Calculated properties

formula  symmetry  system  theory  result  experiment
MoHg2O4  P2/c, #13  -  r2SCAN meta-GGA  density 6.88 g/cm³; cohesive energy 3.91 eV/atom  -
ZnYCsSe3  Cmcm, #63  -  r2SCAN+rVV10  density 4.89 g/cm³; energy above competing phases -27 meV/atom; cohesive energy 4.14 eV/atom  density 4.864 g/cm³ (orthorhombic, 153 K, calculated from lattice parameters, X-ray)
CuCsO2  Cmcm, #63  -  r2SCAN+rVV10  density 4.65 g/cm³; energy above competing phases 11 meV/atom; cohesive energy 3.81 eV/atom  -
TcLiO3  Pm-3m, #221  -  r2SCAN meta-GGA  net moment 0.0 μB per atom  -
TaCsF6  R-3, #148  gap: own, wavelength: 589, thickness: 500  r2SCAN with independent particles and r2SCAN's gap, at long wavelengths  long-wave refractive index by independent particles 1.54; long-wave birefringence by independent particles 0.013  -
NbInNa2S4  I-42m, #121  -  HSE06 hybrid DFT  calculated least direct gap 2.08 eV  -
IrRuTi2  Fm-3m, #225  -  DFT-LDA  repulsion by spin fluctuations μₛ 0.20  -
ordered PdCd0.5Zn0.5  Cmmm, #65  -  r2SCAN meta-GGA  calculated band gap 0.0 eV  -
Li2CaC6P  R3m  -  r2SCAN+rVV10  width of the clear window above the lowest plasmon 0.00 eV; width of the hyperbolic range of photon energy 1.42 eV; chroma C* 9; lightness L* 43; redness a* 7; yellowness b* -6  -
NaCaSb  F-43m  -  DD-r2SCANH with spin-orbit coupling  calculated band gap 2.5 eV  -
Mg5SrAs4  P-3m1, #164  -  r2SCAN meta-GGA  net moment 0.0 μB per atom  -
Ta2VN3  P3  -  r2SCAN meta-GGA  volume 11 Å³ per atom  -
PdPb  P63/mmc  wavelength: 633, thickness: 10  DFT (PBEsol)  least plasma energy over polarisations 5.38 eV; reflectance at 633 nm 75 %; plasmonic quality −ε1/ε2 at 633 nm 1.42; lightness L* 86; redness a* 1; yellowness b* 11  -
WO3  Ima2, #46  -  r2SCAN, at 0 K, by one route  spontaneous polarisation 69.4 μC/cm²  -
SrAl2Si2  P-3m1  -  r2SCAN+rVV10  width of the hyperbolic range of photon energy 0.00 eV; chroma C* 7; lightness L* 72; redness a* 1; yellowness b* -6; share of sunlight that a flat surface absorbs 58 %  -
PtI2Br2  Cmmm, #65  -  rev-vdW-DF2  volume 30 Å³ per atom  -
Cu5AuS4  P-4  -  r2SCAN meta-GGA  energy of formation -0.2 eV per atom  -
Ti2CN  I41/amd, #141  -  DFT (PBEsol)  logarithmic mean energy of the phonons that couple 45.1 meV; London penetration depth without defects 42 nm; coherence length without defects 854 nm; product of λ and the phonons' mean square energy 1135 meV²  -
Ga2Cu3Y  Cmmm, #65  -  r2SCAN meta-GGA  density 7.50 g/cm³; energy above competing phases -8 meV/atom; cohesive energy 4.00 eV/atom; states at Fermi level 0.34 per eV per atom  -
Sc2CaO4  Fd-3m, #227  -  r2SCAN meta-GGA  density-of-states mass of the electrons 1.47 mₑ; electron mass in the lightest direction 0.93 mₑ; electron mass in the heaviest direction 0.93 mₑ; electrons' distance to the next band at their edge 0.00 eV; density-of-states mass of the holes 7.61 mₑ; hole mass in the lightest direction 1.88 mₑ  -
YLuS2  R-3m, #166  -  r2SCAN meta-GGA  resistivity at 300 K 27 μΩ cm  -
SnNaP  P63mc, #186  -  r2SCAN+rVV10  calculated least direct gap 1.27 eV  -
Cu4CsAs2  R-3m, #166  -  r2SCAN meta-GGA  spin polarisation of the current, negative for the minority spin 0.0 %  -
Th3N4  R-3m, #166  -  a calculation of effective masses (r2SCAN on HSE06's structure, without spin-orbit coupling)  hole mass in the lightest direction 0.72 mₑ; hole mass in the heaviest direction 28.72 mₑ; holes' distance to the next band at their edge 0.78 eV; electrons' least distance to the next band, among the states near their edge 1.01 eV; holes' least distance to the next band, among the states near their edge 0.53 eV  -